DFT results

## amorphous As₆Se₆₇S₂₇ (at.%)
r2SCAN with HSE06's shift results
remark: a learned potential made the glass
refractive index at 1550 nm: 2.511

## amorphous As20Ge9Se40Te31
r2SCAN with HSE06's shift results
remark: a learned potential made the glass
refractive index at 1550 nm: 3.244

## amorphous Ge₄₃S₅₇ (at.%)
r2SCAN with HSE06's shift results
remark: a learned potential made the glass
refractive index at 1550 nm: 2.599

## amorphous Si₄₈As₂₀Se₃₂ (at.%)
r2SCAN with HSE06's shift results
remark: a learned potential made the glass
refractive index at 1550 nm: 2.768